{"compound": "Al2As5In5Sb2", "space_group": "R3m, No. 160", "method": "PET-MAD-S 1.6 (machine-learned potential)", "shear modulus (Hill average) [GPa]": 25.08, "Young's modulus (Hill average) [GPa]": 65.16, "elastic constant C11 [GPa]": 91.90, "elastic constant C12 [GPa]": 37.17, "elastic constant C13 [GPa]": 31.11, "elastic constant C33 [GPa]": 104.0}
{"compound": "AgHg2GaSe2S2", "space_group": "Fmm2", "method": "DFT-PBEsol", "shear modulus (Hill average) [GPa]": 16.84, "Young's modulus (Hill average) [GPa]": 46.18, "highest zone-centre vibration of the computed cell [cm⁻¹]": 311.1, "energy of mixing from AgHg2GaSe4 and AgHg2GaS4 in the I-42m structure [meV/atom]": 5.499, "Poisson's ratio (Hill average)": 0.371, "longitudinal speed of sound in a polycrystal [km/s]": 3.499}
{"compound": "ClFIY", "space_group": "R3m, No. 160", "method": "rVV10", "shear modulus (Hill average) [GPa]": 15.78, "Young's modulus (Hill average) [GPa]": 40.98, "elastic constant C11 [GPa]": 98.37, "elastic constant C12 [GPa]": 46.48, "elastic constant C13 [GPa]": 11.12}
{"compound": "Mn2Sn2Sr", "space_group": "I4/mmm, No. 139", "method": "PET-OMat-S (machine-learned potential)", "remark": "doubtful: the cell is unstable against strain in DFT", "shear modulus (Hill average) [GPa]": 21.64, "Young's modulus (Hill average) [GPa]": 54.61, "Poisson's ratio (Hill average)": 0.262, "longitudinal speed of sound in a polycrystal [km/s]": 3.389, "transverse speed of sound in a polycrystal [km/s]": 1.925, "elastic Debye temperature [K]": 218.7}